First-principles data

Within r²SCAN+rVV10//rev-vdW-DF2, the RuCl2(CO)3* + AlCl2* → RuCl(CO)3* + AlCl3* step on the (100) surface of RuAl with Al termination (remark: the same calculation in rev-vdW-DF2 missed its lab check; no saddle, as the path falls straight to the products) is found to have a ΔE_max of the proposed path vs. separately adsorbed reactants of 0.13 eV.
the Ta(CH3)3Cl2* + AlCl2* → Ta(CH3)3Cl* + AlCl3* step on the (110) surface of Al3Ta with Al termination was studied in r²SCAN+rVV10//rev-vdW-DF2 (remark: the same calculation in rev-vdW-DF2 missed its lab check; an adsorbed state has a lower form, perhaps behind a barrier; the barrier may be too low, as DFT didn't follow the whole path; no saddle, as the path falls straight to the products), where its ΔE_max of the proposed path vs. separately adsorbed reactants equals 0.30 eV.
the reaction TiHCpCl2* + H* → TiCpCl2* + H2* on Al-terminated Al3Ti(110) was studied in rev-vdW-DF2 (remark: this method missed its lab check; no saddle, and the path may rise further), where its ΔE_max of the proposed path vs. separately adsorbed reactants equals 0.79 eV.
the reaction MoBr* + H* → Mo* + HBr* on Mo(111) was studied in RPBE//rev-vdW-DF2 (remark: probably too high; no saddle, and the path may rise further; the top lies below the separated reactants or products), where its ΔE_max of the proposed path vs. separately adsorbed reactants equals 2.39 eV.
the step in which adsorbed AlH3 and adsorbed RhCl3 react to give adsorbed AlH3Cl and adsorbed RhCl2 on Al/Rh-terminated RhAl(110) was studied in rev-vdW-DF2 (remark: this method missed its lab check; no saddle, as the path falls straight to the products; the top lies below the separated reactants or products), where its ΔE_max of the proposed path vs. separately adsorbed reactants equals -0.03 eV.
Within optB88-vdW//rev-vdW-DF2, the reaction TiI* + H* → Ti* + HI* on N/Ti-terminated TiN(100) (remark: the same calculation in rev-vdW-DF2 missed its lab check; no saddle, and the path may rise further; the top lies below the separated reactants or products) is found to have a ΔE_max of the proposed path vs. separately adsorbed reactants of 2.00 eV.
the surface reaction HCl* + O* → OH* + Cl* on the Co/Si-terminated CoSi(100) surface was studied in RPBE//rev-vdW-DF2 (remark: no saddle, as the path falls straight to the products), where its ΔE_max of the proposed path vs. separately adsorbed reactants equals 0.07 eV.
the reaction IrH* + H* → Ir* + H2* on Si-terminated IrSi(011) (axes b < a < c) was studied in RPBE//rev-vdW-DF2 (remark: a stray imaginary mode, so a lower structure may lie near; a lower minimum lies just before the saddle; no saddle was found on the path; the top lies below the separated reactants or products), where its ΔE_max of the proposed path vs. separately adsorbed reactants equals 0.70 eV.
Within r²SCAN+rVV10//rev-vdW-DF2, MoNI3* + H* → MoNI2* + HI* on the Mo/N-terminated β-Mo2N(001) surface (remark: the same calculation in rev-vdW-DF2 missed its lab check; the program warned about an electronic state; the barrier may be far too high, as the path may not begin at the reactant's lowest pose; no saddle, and the path may rise further) is found to have a ΔE_max of the proposed path vs. separately adsorbed reactants of 3.04 eV.
IrCl(CO)3_ads + Zn(C2H5)_ads → Zn(C2H5)Cl_ads + Ir(CO)3_ads over Ir(111) was studied in rev-vdW-DF2 (remark: this method missed its lab check; no saddle, and the path may rise further), where its ΔE_max of the proposed path vs. separately adsorbed reactants equals 0.07 eV.
Within optB88-vdW//rev-vdW-DF2, the conversion of Ta(NH2)Br2* + H* to Ta(NH2)Br* + HBr* on the N termination of ε-TaN(10-11) (remark: the same calculation in rev-vdW-DF2 missed its lab check; no saddle, and the path may rise further) is found to have a ΔE_max of the proposed path vs. separately adsorbed reactants of 3.24 eV.
Within optB88-vdW//rev-vdW-DF2, the reaction TiCl* + H* → Ti* + HCl* on Si-terminated TiSi(210) (axes b < c < a) (remark: the same calculation in rev-vdW-DF2 missed its lab check; no saddle was found on the path) is found to have a ΔE_max of the proposed path vs. separately adsorbed reactants of 2.48 eV.
the reaction AlI* + H* → Al* + HI* on Cu(111) was studied in RPBE//rev-vdW-DF2 (remark: no saddle, and the path may rise further; the top lies below the separated reactants or products), where its ΔE_max of the proposed path vs. separately adsorbed reactants equals 2.12 eV.
Within r²SCAN+rVV10//rev-vdW-DF2, the Langmuir–Hinshelwood reaction NH3* + O* → NH2* + OH* on the Si termination of PtSi(011) (axis convention b < a < c) (remark: the same calculation in rev-vdW-DF2 missed its lab check; the surface itself rearranges; no saddle, as the path falls straight to the products; the top lies below the separated reactants or products) is found to have a ΔE_max of the proposed path vs. separately adsorbed reactants of -0.29 eV.
the WO2Cl2 + H → WO2Cl + HCl reaction with all species adsorbed on W(110) was studied in RPBE//rev-vdW-DF2 (remark: a pose with a barely broken bond is lower; probably too high; no saddle, and the path may rise further), where its ΔE_max of the proposed path vs. separately adsorbed reactants equals 1.85 eV.
Within r²SCAN+rVV10//rev-vdW-DF2, the reaction Me-amd* + CH3OH* → HMe-amd* + CH3O* on Ru(10-15) (HMe-amd: N,N'-dimethylacetamidine, Me-amd: N,N'-dimethylacetamidinate) (remark: the same calculation in rev-vdW-DF2 missed its lab check; no saddle, as the path falls straight to the products) is found to have a ΔE_max of the proposed path vs. separately adsorbed reactants of 0.44 eV.
Within r²SCAN+rVV10//rev-vdW-DF2, the elementary step Al(CH3)2* + TiI4* → Al(CH3)2I* + TiI3* on the Al-terminated (110) surface of γ-TiAl (remark: the same calculation in rev-vdW-DF2 missed its lab check; the energy of spin polarization is rev-vdW-DF2's; an adsorbed state has a lower form, perhaps behind a barrier; a lower minimum lies just before the saddle; no saddle, and the path may rise further; the slab's lower magnetic state isn't used; a reactant or product has no intact minimum; the top lies below the separated reactants or products) is found to have a ΔE_max of the proposed path vs. separately adsorbed reactants of -1.93 eV.
the reaction WCl6* + SiH3* → WCl5* + SiH3Cl* on Si-terminated tetragonal WSi2(112) was studied in rev-vdW-DF2 (remark: this method missed its lab check; no saddle, as the path falls straight to the products), where its ΔE_max of the proposed path vs. separately adsorbed reactants equals 0.17 eV.
the reaction ScI* + H* → Sc* + HI* on Al/Sc-terminated Al3Sc(111) was studied in rev-vdW-DF2 (remark: this method missed its lab check; no saddle, and the path may rise further; the top lies below the separated reactants or products), where its ΔE_max of the proposed path vs. separately adsorbed reactants equals 2.52 eV.
the reaction HBr* + O* → OH* + Br* on Si-terminated Mo3Si(110) was studied in rev-vdW-DF2 (remark: this method missed its lab check; no saddle was found on the path; the top lies below the separated reactants or products), where its ΔE_max of the proposed path vs. separately adsorbed reactants equals -0.08 eV.